compound & space group & system & theory & remark & result \\
\hline
Ba$_3$SiI$_2$ & Fddd & (010)-oriented surface, t$_{film}$ = 10.4 Å & r2SCAN+rVV10+SOC & doubtful: it includes the strain energy of another functional's geometry & surface energy per unit area 0.37 J/m2 \\
NaAuC$_2$ & P4/mmm & (110)-oriented surface, t$_{film}$ = 13.1 Å & hybrid DFT (HSE06) & - & nearest-neighbor distance averaged over all atoms 1.794 Å; slab thickness d between the centres of the outermost atoms 10.85 Å; min. internuclear distance 1.234 Å \\
Ag$_3$Al & C2/m & - & r2SCAN+SOC & - & mean density of states in a window of roughly ±0.2 eV centred on E$_F$ 0.259 states/eV per atom \\
Mg$_3$ScRu$_2$Ir$_2$Zn$_4$ & Cm & - & DFT (r2SCAN) & - & average distance from Mg to its 12 nearest neighbors 2.808 Å; average distance from Sc to its 12 nearest neighbors 2.825 Å \\
ZrTi$_3$Te$_8$ & - & Bi substituting for Te (Bi$_{Te}$) (next to 3 Ti) in a sheet, 1 in every 24 substituted & r2SCAN+rVV10 & doubtful & vacuum work function 5.18 eV \\
Zr5C4 & R-3m & (10-11) surface, 5.7 Å film & hybrid DFT (HSE06) & - & theoretical E$_{gap}$ 0.00 eV \\
tungsten diarsenide & C2/m & Li substituting for W (Li$_{W}$), 1 in every 12 substituted & hybrid DFT (HSE06) & - & mean density of states in a window of roughly ±0.4 eV centred on E$_F$ 0.276 states/eV per atom \\
Fe3Pt2Ni5 & P4/mmm & (110) surface, 5.5 Å film & DFT (PBEsol) & - & magnetic moment 1.28 μ_B/atom \\
WPt5Cu4 & P4/mmm & (110) surface, 5.9 Å film & vdW-DF & - & mean density of states in a window of roughly ±0.2 eV centred on E$_F$ 0.729 states/eV per atom \\
ZrTaCo$_4$ & F$\bar{4}$3m & neutral Co vacancy (V$_{Co}$), pure-element reservoirs, 24-atom supercell & DFT (r2SCAN) & - & E$_f$ 2.21 eV \\
Y$_3$Pd$_2$Sn$_3$ & P$\bar{6}$2m & (10$\bar{1}$0)-oriented surface, t$_{film}$ = 6.5 Å & DFT (r2SCAN) & - & nearest-neighbor distance averaged over all atoms 2.830 Å; slab thickness d between the centres of the outermost atoms 4.876 Å; min. internuclear distance 2.738 Å \\
Ta$_3$W$_3$Mo$_2$ & Immm & - & DFT (PBEsol) & - & lowest Γ-point phonon frequency excluding acoustic modes (imaginary reported as negative) 90.08 cm^-1 \\
Co & P6/mmm & (0001) surface, 3.2 Å film & PBEsol+DMFT & - & maximum dynamically screened moment of a d shell in the paramagnetic state 1.604 μ_B; maximum instantaneous local moment of a d shell 1.880 μ_B; mass enhancement m*/m 4.777 \\
InGa4P2Sb3 & R3m & neutral Ga vacancy (site 1 of 4), 30-atom cell & DFT (PBEsol) & - & mean density of states in a window of roughly ±0.4 eV centred on E$_F$ 0.261 states/eV per atom \\
AuInSn & P4$_2$/mmc & Al substituting for Sn (Al$_{Sn}$), 1 in every 8 substituted & PET-OMat-S (machine-learned potential) & - & substitution energy -0.13 eV \\
Ti$_2$FeCoSb$_2$ & R3m & - & DFT (PBEsol) & - & V/N 16.6 Å³ per atom \\
Pt$_8$PdCu$_2$ & P$\bar{1}$ & - & DFT (r2SCAN) & - & mean density of states in a window of roughly ±0.4 eV centred on E$_F$ 1.113 states/eV per atom \\
Na$_3$LiMn$_2$Br$_4$Cl$_4$ & Pm & - & DFT-LDA & - & magnetic moment 0.71 μ_B/atom \\
Rh2Co & - & (0001) film, about 13 Å thick ({111} on the underlying cubic axes), with Ag for the outermost Rh & HSE12s & - & theoretical E$_{gap}$ 0.00 eV \\
SnW$_2$MoS$_8$ & Pmm2 & In substituting for W (In$_{W}$) (site 1 of 2), 1 in every 4 substituted & r2SCAN+D3(BJ) & - & mean density of states in a window of roughly ±0.4 eV centred on E$_F$ 0.382 states/eV per atom \\
Ti$_{12}$SnPb$_3$ & Imm2 & - & DFT (PBEsol) & - & longitudinal sound speed in the polycrystalline material 4.676 km s⁻¹; S-wave velocity of the polycrystalline material 2.166 km s⁻¹; Debye temperature from elastic wave velocities 278.4 K \\
SrMnSi & P4/nmm & (100)-oriented surface, t$_{film}$ = 3.9 Å & DFT (r2SCAN) & doubtful: it includes the strain energy of another functional's geometry & surface energy per unit area 1.10 J/m2 \\
Ba$_2$Au$_4$AlGe$_3$ & P$\bar{4}$m2 & - & DFT (PBEsol) & - & formation enthalpy -0.57 eV atom⁻¹ \\
TiVRuSn & F$\bar{4}$3m & (110)-oriented surface, t$_{film}$ = 4.4 Å & DFT-LDA & - & vacuum work function 4.41 eV \\